DFT results

Task: estimate the DFT-r2SCAN result for a Ga atom (neighbours O at 1.82, 1.82, 1.87 and 1.88 Å; nearest metal Zn at 3.04 Å; 3.81 Å from the defect) at an O vacancy (charge +1; the missing O was bonded to 1 In, 1 Ga and 2 Zn; nearest metals In at 1.6 Å, Zn at 2.3 Å, Zn at 2.5 Å, Ga at 2.7 Å and Zn at 3.5 Å) in amorphous oxide with a metal composition of In:Ga:Zn = 1:1:2 (remark: not checked against measurements; a learned potential made the glass; this method's Ga and In couplings were 30 to 70% too small in two measured radicals; the isotropic part lacks core polarization; this form is never the stable one in HSE06).
Answer: isotropic ⁶⁹Ga hyperfine interaction A_iso -26.3 MHz, smallest-magnitude principal component of the ⁶⁹Ga HFC tensor -25.7 MHz, ⁶⁹Ga hyperfine tensor eigenvalue of second-largest magnitude -26.0 MHz and largest-magnitude ⁶⁹Ga A-tensor principal component -27.1 MHz

Task: estimate the DFT-r2SCAN result for a Ga atom (neighbours O at 1.81, 1.87 and 1.89 Å; nearest metal Zn at 3.01 Å; 1.7 Å from the defect) with the most spin in its sphere at an O vacancy (charge +1; the missing O was bonded to 2 Ga and 1 Zn; nearest metals Ga at 1.7 Å, Ga at 1.8 Å, Zn at 3.3 Å, Ga at 3.9 Å and In at 3.9 Å) in reduced-density amorphous InGaZnO4 (ρ = 5.24 g cm⁻³) (remark: not checked against measurements; a learned potential made the glass; this method's Ga and In couplings were 30 to 70% too small in two measured radicals; the isotropic part lacks core polarization; this form is never the stable one in HSE06).
Answer: isotropic ⁶⁹Ga hyperfine interaction A_iso 1837 MHz, smallest-magnitude principal component of the ⁶⁹Ga HFC tensor 1771 MHz, ⁶⁹Ga hyperfine tensor eigenvalue of second-largest magnitude 1772 MHz and largest-magnitude ⁶⁹Ga A-tensor principal component 1967 MHz

Q: What does DFT-r2SCAN give for a Ga atom (neighbours O at 1.89, 1.89, 1.91 and 1.93 Å; nearest metal Ga at 3.03 Å; 4.75 Å from the defect) at an O vacancy (charge +1; the missing O was bonded to 2 Ga and 1 Zn; nearest metals Ga at 1.7 Å, Ga at 2.5 Å, Zn at 2.8 Å, Ga at 3.4 Å and Ga at 3.6 Å) in amorphous Ga-Zn-O with Ga:Zn = 5:1 (remark: not checked against measurements; a learned potential made the glass; it may ionize in a larger cell; this method's Ga and In couplings were 30 to 70% too small in two measured radicals; the isotropic part lacks core polarization; this form is never the stable one in HSE06)?
A: The isotropic ⁶⁹Ga hyperfine interaction A_iso is 710 MHz, the smallest-magnitude principal component of the ⁶⁹Ga HFC tensor is 685 MHz, the ⁶⁹Ga hyperfine tensor eigenvalue of second-largest magnitude is 688 MHz and the largest-magnitude ⁶⁹Ga A-tensor principal component is 757 MHz.

Task: estimate the LAK on r2SCAN geometries result for a Ga atom (neighbours O at 1.83, 1.84 and 1.91 Å; nearest metal Zn at 3.12 Å; 1.85 Å from the defect) with the most spin in its sphere at an O vacancy (charge +1; the missing O was bonded to 2 Ga and 1 Zn; nearest metals Ga at 1.8 Å, Zn at 2.0 Å, In at 2.5 Å, Ga at 3.0 Å and Zn at 3.2 Å) in amorphous In-Ga-Zn oxide (In:Ga:Zn = 2:3:1) (remark: not checked against measurements; a learned potential made the glass; it may ionize in a larger cell; the isotropic part lacks core polarization; this form is never the stable one in HSE06).
Answer: isotropic ⁶⁹Ga hyperfine interaction A_iso 2179 MHz, smallest-magnitude principal component of the ⁶⁹Ga HFC tensor 2114 MHz, ⁶⁹Ga hyperfine tensor eigenvalue of second-largest magnitude 2115 MHz and largest-magnitude ⁶⁹Ga A-tensor principal component 2309 MHz

Q: What does LAK on r2SCAN geometries give for a Ga atom (neighbours O at 1.84, 1.86, 1.86 and 1.86 Å; nearest metal Ga at 3.08 Å; 4.13 Å from the defect) at an O vacancy holding one H (charge 0; as H on metal; the missing O was bonded to 3 Ga; nearest metals Ga at 1.7 Å, Ga at 1.9 Å, Ga at 2.1 Å, Ga at 2.8 Å and Ga at 3.1 Å) in amorphous Ga2O3 (remark: not checked against measurements; a learned potential made the glass; the isotropic part lacks core polarization; this form is never the stable one in HSE06)?
A: The isotropic ⁶⁹Ga hyperfine interaction A_iso is 223 MHz, the smallest-magnitude principal component of the ⁶⁹Ga HFC tensor is 216 MHz, the ⁶⁹Ga hyperfine tensor eigenvalue of second-largest magnitude is 217 MHz and the largest-magnitude ⁶⁹Ga A-tensor principal component is 235 MHz.

Task: estimate the HSE06 on r2SCAN geometries result for a Ga atom (neighbours O at 1.86, 1.89 and 1.90 Å; nearest metal Ga at 2.65 Å; 1.73 Å from the defect) at an O vacancy holding one H (charge 0; as H on metal; the missing O was bonded to 1 In, 2 Ga and 1 Zn; nearest metals Ga at 1.7 Å, Ga at 1.9 Å, Zn at 1.9 Å, In at 2.6 Å and Ga at 3.2 Å) in amorphous oxide with a metal composition of In:Ga:Zn = 1:3:6 (remark: not checked against measurements; a learned potential made the glass; this method's Ga and In couplings were 30 to 70% too small in two measured radicals; the isotropic part lacks core polarization; this form is never the stable one in HSE06).
Answer: isotropic ⁶⁹Ga hyperfine interaction A_iso 1355 MHz, smallest-magnitude principal component of the ⁶⁹Ga HFC tensor 1303 MHz, ⁶⁹Ga hyperfine tensor eigenvalue of second-largest magnitude 1306 MHz and largest-magnitude ⁶⁹Ga A-tensor principal component 1457 MHz

Task: estimate the DFT-r2SCAN result for a Ga atom (neighbours O at 1.85, 1.85, 1.88 and 1.88 Å; nearest metal Ga at 3.02 Å; 2.41 Å from the defect) at an O vacancy holding two H (charge +1; as two H on metals; the missing O was bonded to 3 Ga and 1 Zn; nearest metals Ga at 1.8 Å, Ga at 2.0 Å, Ga at 2.4 Å, Zn at 2.5 Å and Ga at 3.5 Å) in amorphous oxide with a metal composition of In:Ga:Zn = 1:4:1 (remark: a learned potential made the glass; the structure isn't a minimum in HSE06; this method's Ga and In couplings were 30 to 70% too small in two measured radicals; the isotropic part lacks core polarization; this form is never the stable one in HSE06).
Answer: isotropic ⁶⁹Ga hyperfine interaction A_iso -16.2 MHz, smallest-magnitude principal component of the ⁶⁹Ga HFC tensor -15.7 MHz, ⁶⁹Ga hyperfine tensor eigenvalue of second-largest magnitude -16.3 MHz and largest-magnitude ⁶⁹Ga A-tensor principal component -16.5 MHz

Task: estimate the LAK on r2SCAN geometries result for a Ga atom (neighbours O at 1.83, 1.83, 1.86 and 1.93 Å; nearest metal In at 2.95 Å; 4.88 Å from the defect) at an O vacancy (charge +1; the missing O was bonded to 1 In, 1 Ga and 1 Zn; nearest metals In at 2.2 Å, Ga at 2.5 Å, Zn at 2.6 Å, Zn at 2.7 Å and In at 3.4 Å) in amorphous oxide with a metal composition of In:Ga:Zn = 3:2:1 (remark: not checked against measurements; a learned potential made the glass; it may ionize in a larger cell; the isotropic part lacks core polarization; this form is never the stable one in HSE06).
Answer: isotropic ⁶⁹Ga hyperfine interaction A_iso 145 MHz, smallest-magnitude principal component of the ⁶⁹Ga HFC tensor 142 MHz, ⁶⁹Ga hyperfine tensor eigenvalue of second-largest magnitude 143 MHz and largest-magnitude ⁶⁹Ga A-tensor principal component 151 MHz

Task: estimate the HSE06 on r2SCAN geometries result for a Ga atom (neighbours O at 1.83, 1.85 and 1.88 Å; nearest metal Zn at 2.68 Å; 3.48 Å from the defect) with the most spin in its sphere at an O vacancy holding one H (charge 0; as H on metal; the missing O was bonded to 2 Ga and 2 Zn; nearest metals Ga at 1.8 Å, Zn at 2.6 Å, Zn at 2.8 Å, Zn at 3.3 Å and Ga at 3.4 Å) in amorphous Ga-Zn-O with Ga:Zn = 1:2 (remark: not checked against measurements; a learned potential made the glass; this method's Ga and In couplings were 30 to 70% too small in two measured radicals; the isotropic part lacks core polarization; this form is never the stable one in HSE06).
Answer: isotropic ⁶⁹Ga hyperfine interaction A_iso 1528 MHz, smallest-magnitude principal component of the ⁶⁹Ga HFC tensor 1453 MHz, ⁶⁹Ga hyperfine tensor eigenvalue of second-largest magnitude 1455 MHz and largest-magnitude ⁶⁹Ga A-tensor principal component 1677 MHz

Task: estimate the DFT-r2SCAN result for a Ga atom (neighbours O at 1.87, 1.87, 1.88 and 1.96 Å; nearest metal Ga at 2.92 Å; 3.53 Å from the defect) at an O vacancy holding one H (charge 0; as H on metal; the missing O was bonded to 3 Ga; nearest metals Ga at 1.7 Å, Ga at 1.8 Å, Ga at 2.2 Å, Ga at 3.4 Å and Ga at 3.5 Å) in amorphous In-Ga oxide (In:Ga = 1:5) (remark: not checked against measurements; a learned potential made the glass; it may ionize in a larger cell; this method's Ga and In couplings were 30 to 70% too small in two measured radicals; the isotropic part lacks core polarization; this form is never the stable one in HSE06).
Answer: isotropic ⁶⁹Ga hyperfine interaction A_iso 664 MHz, smallest-magnitude principal component of the ⁶⁹Ga HFC tensor 639 MHz, ⁶⁹Ga hyperfine tensor eigenvalue of second-largest magnitude 642 MHz and largest-magnitude ⁶⁹Ga A-tensor principal component 711 MHz

Task: estimate the LAK on r2SCAN geometries result for a Ga atom (neighbours O at 1.79, 1.82 and 1.83 Å; nearest metal Ga at 2.87 Å; 2.15 Å from the defect) at an O vacancy holding one H (charge 0; as H on metal; the missing O was bonded to 2 Ga and 1 Zn; nearest metals Zn at 1.6 Å, Ga at 1.9 Å, Ga at 2.2 Å, Zn at 3.3 Å and Zn at 3.6 Å) in amorphous Ga-Zn-O with Ga:Zn = 2:1 (remark: not checked against measurements; a learned potential made the glass; the isotropic part lacks core polarization; this form is never the stable one in HSE06).
Answer: isotropic ⁶⁹Ga hyperfine interaction A_iso 326 MHz, smallest-magnitude principal component of the ⁶⁹Ga HFC tensor 275 MHz, ⁶⁹Ga hyperfine tensor eigenvalue of second-largest magnitude 280 MHz and largest-magnitude ⁶⁹Ga A-tensor principal component 424 MHz

Q: What does LAK on r2SCAN geometries give for a Ga atom (neighbours O at 1.85, 1.88 and 1.89 Å; nearest metal Ga at 2.87 Å; 1.87 Å from the defect) with the most spin in its sphere at an O vacancy holding one H (charge 0; as H on metal; the missing O was bonded to 3 Ga; nearest metals Ga at 1.9 Å, Ga at 1.9 Å, Ga at 2.0 Å, Ga at 3.3 Å and Ga at 3.3 Å) in amorphous oxide with a metal composition of In:Ga:Zn = 1:3:2 (remark: not checked against measurements; a learned potential made the glass; it may ionize in a larger cell; the isotropic part lacks core polarization; this form is never the stable one in HSE06)?
A: The isotropic ⁶⁹Ga hyperfine interaction A_iso is 3825 MHz, the smallest-magnitude principal component of the ⁶⁹Ga HFC tensor is 3741 MHz, the ⁶⁹Ga hyperfine tensor eigenvalue of second-largest magnitude is 3743 MHz and the largest-magnitude ⁶⁹Ga A-tensor principal component is 3992 MHz.

Q: What does LAK on r2SCAN geometries give for a Ga atom (neighbours O at 1.83, 1.86, 1.88 and 1.92 Å; nearest metal Ga at 2.75 Å; 1.89 Å from the defect) at an O vacancy (charge +1; the missing O was bonded to 2 Ga and 1 Zn; nearest metals Ga at 1.7 Å, Ga at 1.9 Å, Zn at 2.6 Å, Zn at 2.8 Å and Ga at 3.3 Å) in amorphous Ga-Zn-O with Ga:Zn = 1:1 (remark: not checked against measurements; a learned potential made the glass; it may ionize in a larger cell; the isotropic part lacks core polarization; this form is never the stable one in HSE06)?
A: The isotropic ⁶⁹Ga hyperfine interaction A_iso is 201 MHz, the smallest-magnitude principal component of the ⁶⁹Ga HFC tensor is 192 MHz, the ⁶⁹Ga hyperfine tensor eigenvalue of second-largest magnitude is 192 MHz and the largest-magnitude ⁶⁹Ga A-tensor principal component is 219 MHz.

Task: estimate the LAK on r2SCAN geometries result for a Ga atom (neighbours O at 1.80, 1.85 and 1.85 Å; nearest metal In at 3.02 Å; 1.98 Å from the defect) at an O vacancy (charge +1; the missing O was bonded to 3 In and 1 Ga; nearest metals In at 1.9 Å, Ga at 2.0 Å, In at 2.7 Å, In at 2.7 Å and In at 3.6 Å) in amorphous In-Ga-Zn oxide (In:Ga:Zn = 3:1:1) (remark: not checked against measurements; a learned potential made the glass; the isotropic part lacks core polarization; this form is never the stable one in HSE06).
Answer: isotropic ⁶⁹Ga hyperfine interaction A_iso 447 MHz, smallest-magnitude principal component of the ⁶⁹Ga HFC tensor 405 MHz, ⁶⁹Ga hyperfine tensor eigenvalue of second-largest magnitude 411 MHz and largest-magnitude ⁶⁹Ga A-tensor principal component 526 MHz

Task: estimate the HSE06 on r2SCAN geometries result for a Ga atom (neighbours O at 1.82, 1.87 and 1.94 Å; nearest metal Zn at 2.88 Å; 1.89 Å from the defect) with the most spin in its sphere at an O vacancy (charge +1; the missing O was bonded to 1 In, 1 Ga and 1 Zn; nearest metals Ga at 1.9 Å, Zn at 2.3 Å, In at 2.6 Å, Zn at 3.0 Å and In at 3.5 Å) in amorphous In-Ga-Zn oxide (In:Ga:Zn = 4:2:3) (remark: not checked against measurements; a learned potential made the glass; it may ionize in a larger cell; this method's Ga and In couplings were 30 to 70% too small in two measured radicals; the isotropic part lacks core polarization; this form is never the stable one in HSE06).
Answer: isotropic ⁶⁹Ga hyperfine interaction A_iso 2910 MHz, smallest-magnitude principal component of the ⁶⁹Ga HFC tensor 2829 MHz, ⁶⁹Ga hyperfine tensor eigenvalue of second-largest magnitude 2830 MHz and largest-magnitude ⁶⁹Ga A-tensor principal component 3071 MHz

Q: What does HSE06 on r2SCAN geometries give for a Ga atom (neighbours O at 1.83, 1.90 and 1.91 Å; nearest metal Zn at 2.86 Å; 1.88 Å from the defect) with the most spin in its sphere at an O vacancy (charge +1; the missing O was bonded to 1 In and 2 Ga; nearest metals Ga at 1.7 Å, Ga at 1.9 Å, In at 2.6 Å, Ga at 3.1 Å and Zn at 3.4 Å) in amorphous oxide with a metal composition of In:Ga:Zn = 2:1:2 (remark: not checked against measurements; a learned potential made the glass; this method's Ga and In couplings were 30 to 70% too small in two measured radicals; the isotropic part lacks core polarization; this form is never the stable one in HSE06)?
A: The isotropic ⁶⁹Ga hyperfine interaction A_iso is 1122 MHz, the smallest-magnitude principal component of the ⁶⁹Ga HFC tensor is 1060 MHz, the ⁶⁹Ga hyperfine tensor eigenvalue of second-largest magnitude is 1065 MHz and the largest-magnitude ⁶⁹Ga A-tensor principal component is 1240 MHz.

Q: What does LAK on r2SCAN geometries give for a Ga atom (neighbours O at 1.89, 1.95, 1.98, 2.03 and 2.05 Å; nearest metal Ga at 3.02 Å; 1.79 Å from the defect) at an O vacancy (charge +1; the missing O was bonded to 1 In and 3 Ga; nearest metals Ga at 1.8 Å, Ga at 1.8 Å, Ga at 2.3 Å, In at 2.8 Å and Ga at 3.1 Å) in amorphous In-Ga oxide (In:Ga = 1:2) (remark: not checked against measurements; a learned potential made the glass; the isotropic part lacks core polarization; this form is never the stable one in HSE06)?
A: The isotropic ⁶⁹Ga hyperfine interaction A_iso is 311 MHz, the smallest-magnitude principal component of the ⁶⁹Ga HFC tensor is 292 MHz, the ⁶⁹Ga hyperfine tensor eigenvalue of second-largest magnitude is 292 MHz and the largest-magnitude ⁶⁹Ga A-tensor principal component is 350 MHz.